DFT results

Crystal & Space group & System & Theory & Remark & Result & observed \\
\hline
Nb3S4 & No. 164 & - & DFT-LDA & doubtful: it includes the strain energy of another functional's geometry & energy of formation -1.3 eV per atom & - \\
MgLaY & No. 107 & - & r2SCAN meta-GGA & - & volume 32 Å³ per atom & - \\
BaLu2O4 & No. 141 & S_{O}, 1 of 16 replaced & r2SCAN meta-GGA & - & substitution energy 2.4 eV & - \\
Cu3AsS4 & No. 215 & Mo_{Cu}, 1 of 12 replaced & HSE06 hybrid DFT & doubtful: a missing or small moment may come from starting with too little spin, or none & density of states within about 0.4 eV of the Fermi level 0.228 states/eV per atom & - \\
Ga8Te4SeS3 & No. 6 & - & r2SCAN+D3(BJ) & - & lattice constant a 6.648 Å; lattice constant b 3.864 Å; lattice constant c 16.51 Å & - \\
RuCo4AlSi4 & No. 38 & - & PET-OMat-S (machine-learned potential) & - & bulk modulus 200 GPa & - \\
beta-TaNO & - & P_{N}, 1 of 16 replaced & r2SCAN+SOC & doubtful: it includes the strain energy of another functional's geometry & substitution energy 4.8 eV & - \\
HfPt2S6 & R-3 & sheet, 2 layers & r2SCAN+D3(BJ)-ATM & - & calculated smallest direct gap 1.688 eV & - \\
2H-SnS2 & P-3m1 & Li substituting for Sn, 11.1% Li & HSE06 hybrid DFT & doubtful: the moment doesn't fit the electron count, so bands are partly filled on this k-mesh & calculated widest gap near the Fermi level 1.326 eV; calculated gap between filled and empty levels 0.000 eV; net spin moment of the cell 0.753 μB; largest spin moment on one atom 0.112 μB & SnS2 (P-3m1): band gap = 2.22 eV (single crystal, n-type, grown by chlorine vapor transport) \\
(11-20)-oriented InGa2B2Sb5 surface & No. 160 & 4.1 Å thick & HSE06 hybrid DFT & doubtful: it includes the strain energy of another functional's geometry & surface energy 0.3 J/m² & - \\
Ga4SnSb2Te & I-42m & Hg substituting for Ga, 1 in 16 & r2SCAN meta-GGA & - & lattice constant a 6.166 Å; lattice constant c 12.48 Å; mean distance from the doped site to its 4 nearest neighbours 2.794 Å; change in volume per atom 0.857 % & - \\
(11-20)-oriented CaAuAs surface & No. 186 & 6.6 Å thick & HSE06 hybrid DFT & - & ionization potential 4.8 eV & - \\
GaAlS3 & P1 & neutral Al interstitial, 30-atom cell & r2SCAN meta-GGA & - & largest shift of a host atom 2.104 Å & - \\
Sn2Si5C2Ge5 & P1 & neutral Ge-on-Si antisite (site 3 of 5), 28-atom cell & SOGGA & - & density of states within about 0.4 eV of the Fermi level 0.130 states/eV per atom & - \\
Mg2Al2Se5 & No. 164 & two-dimensional crystal, number of layers: 1 & HSE06+D3 & - & electron affinity 3.1 eV & - \\
KRuTeO6 & P312 & neutral O vacancy, 27-atom cell & r2SCAN meta-GGA & not the ground state & net spin moment of the cell 7 μB; largest spin moment on one atom 1.670 μB & - \\
WPd6Zn & No. 123 & - & MS1 & - & density of states within about 0.4 eV of the Fermi level 0.453 states/eV per atom & - \\
Zr3WN6 & No. 36 & neutral V_{W}, 40-site supercell, all Δμ = 0 relative to the elemental phases & GGA-PBEsol & - & defect formation energy 4.2 eV & - \\
La2YNi2B2N3 & No. 139 & - & HSE06 hybrid DFT & - & density of states within about 0.2 eV of the Fermi level 0.364 states/eV per atom & - \\
ZrSn2S4Se2 & C2/m & sheet, 2 layers & r2SCAN+rVV10 & - & cleavage energy 0.3 J/m² & - \\
1T-silicon ditelluride & - & Cd_{Si}, 1 of 9 replaced & HSE06 hybrid DFT & doubtful & density of states within about 0.4 eV of the Fermi level 0.298 states/eV per atom & - \\
CrRu5Al4 & P4/mmm & (110) surface, 6.3 Å film & r2SCAN meta-GGA & doubtful & surface energy 2.5 J/m² & - \\
B4CO4 & I-4 & - & GGA-PBEsol & - & calculated smallest direct gap 5.586 eV & - \\
MgAgF4 & No. 14 & neutral H_{i}, 24 atoms per supercell & mTASK & - & density of states within about 0.4 eV of the Fermi level 0.264 states/eV per atom & - \\
WAlO4 & No. 12 & Zr_{Al}, 1 of 6 replaced & r2SCAN meta-GGA & doubtful: the cell's symmetry or starting geometry may have kept it from a lower structure & net spin moment of the cell 1 μB; largest spin moment on one atom 0.521 μB & - \\
Rh5CuAl4 & P4/mmm & - & GGA-PBEsol & - & bulk modulus 212 GPa & - \\
Ca3Cu4 & R-3 & neutral C interstitial, 28-atom cell & GGA-PBEsol & - & largest shift of a host atom 0.937 Å & - \\
L12 Ni3Sn & No. 221 & Na_{Sn}, 1 of 8 replaced & GGA-PBEsol & - & lattice constant a 3.675 Å; mean distance from the doped site to its 12 nearest neighbours 2.621 Å; change in volume per atom -0.188 % & - \\
Mn3GaC & R-3m & Hg substituting for Ga, 1 in 7 & r2SCAN meta-GGA & - & substitution energy 0.3 eV & - \\
RbK4F5 & - & (110)-cut slab, approximately 11 Å thick, {321} in cubic notation, with sodium replacing the outermost potassium & GGA-PBEsol & - & ionization potential 5.9 eV & - \\
Hf2ZrS2Se4 & - & neutral S_{Se} (next to 2 Hf and 1 Zr) in a sheet, 27 atoms per supercell & rVV10 & - & calculated widest gap near the Fermi level 0.781 eV; calculated gap between filled and empty levels 0.781 eV & - \\
Pb2CGe & R3m & - & GGA-PBEsol & - & volume 25 Å³ per atom & - \\